compound & system & theory & remark & result \\
\hline
clean copper (111) surface & reaction Ru(PhEt)(Et-chd) → Ru(Et-chd)* + PhEt* (Ru(PhEt)(Et-chd) = (1-ethyl-1,4-cyclohexadiene)(ethylbenzene)ruthenium) at a full inhibitor layer of acetylacetone (enol) (bound by Hacac → C5H7O2* + ½ H2; 2.7 per nm²), less one molecule per cell,, slab cell with a surface area of 1.48 nm² & rev-vdW-DF2//r2SCAN+rVV10 & not checked against measurements; from a constrained structure, not a true saddle; the inhibitors move aside, over an unknown barrier & TS energy relative to separated reactants -0.55 eV; surface reaction barrier starting from the adsorbed state 0.42 eV; ΔE_TS, inhibited minus uninhibited surface, each at its best site -0.52 eV \\
clean tungsten (110) surface & reaction [C3H2N2]H* + Hf(NMe2)4 → [C3H2N2]Hf(NMe2)3* + HNMe2 (Hf(NMe2)4 = tetrakis(dimethylamido)hafnium) at a full inhibitor layer of imidazole (bound by imidazole → C3H3N2* + ½ H2; 6.1 per nm²), slab cell with a surface area of 1.48 nm² & r2SCAN+rVV10 & not checked against measurements & TS energy relative to separated reactants 0.60 eV; surface reaction barrier starting from the adsorbed state 1.35 eV; ΔE_r for forming the adsorbed products from the non-interacting reactants 0.55 eV; ΔE_rxn (separated reactants → separated products) 0.34 eV \\
clean ruthenium (0001) surface & reaction [C4H10O3Si]* + Ru(tmm)(CO)3 → [C4H10O3Si]Ru(tmm)(CO)2* + CO (Ru(tmm)(CO)3 = tricarbonyl(trimethylenemethane)ruthenium) at a full inhibitor layer of butyltrihydroxysilane (bound by Si(nBu)(OH)3 → SiC4H11O3* + ½ H2; 5.1 per nm²), less one molecule per cell,, slab cell with a surface area of 1.57 nm² & rev-vdW-DF2//r2SCAN+rVV10 & not checked against measurements; the reference layer relaxed to a lower form & TS energy relative to separated reactants 2.03 eV; surface reaction barrier starting from the adsorbed state 2.48 eV; ΔE_r for forming the adsorbed products from the non-interacting reactants 1.87 eV; ΔE_rxn (separated reactants → separated products) 1.98 eV \\
amorphous SiO₂ surface bearing 4.1 OH groups per nm² & reaction O-H* + Cu(dmap)2 → O-Cu(dmap)* + Hdmap (Cu(dmap)2 = bis(1-dimethylamino-2-propoxo)copper) at a full inhibitor layer of (dimethylamino)trimethylsilane (bound by SiMe3(NMe2) + H* → SiC3H9* + C2H7N; 2.8 per nm²), less one molecule per cell,, slab cell with a surface area of 1.45 nm² & HSE06-D3(BJ)//r2SCAN+rVV10 & not checked against measurements; an unconfirmed saddle; one patch of a glass that a learned potential made; the slab has a lower form & TS energy relative to separated reactants -0.17 eV; surface reaction barrier starting from the adsorbed state 0.95 eV \\
bare TiN(100) & reaction [CH2O3S]H* + RuO4 → [CH2O3S]ORuO2(OH)* at a full inhibitor layer of methanesulfonic acid (bound by MeSO3H → CH3SO3* + ½ H2; 5.6 per nm²), 1.78 nm² cell & r2SCAN+rVV10 & not checked against measurements; an unconfirmed saddle; its electronic state is in doubt & TS energy relative to separated reactants 0.90 eV \\
amorphous HfO₂ surface bearing 6.7 OH groups per nm² & reaction O-H* + HfCl4 → O-HfCl3* + HCl at a full inhibitor layer of hexafluoroacetylacetone (enol) (bound by Hhfac + OH* → C5HO2F6* + H2O; 2.5 per nm²), less one molecule per cell,, slab cell with a surface area of 1.19 nm² & r2SCAN+rVV10 & not checked against measurements; one patch of a glass that a learned potential made; the reference layer relaxed to a lower form & TS energy relative to separated reactants -0.84 eV; surface reaction barrier starting from the adsorbed state 0.78 eV; ΔE_TS, inhibited minus uninhibited surface, each at its best site 0.81 eV; ΔE_r for forming the adsorbed products from the non-interacting reactants -1.05 eV; ΔE_rxn (separated reactants → separated products) -0.44 eV \\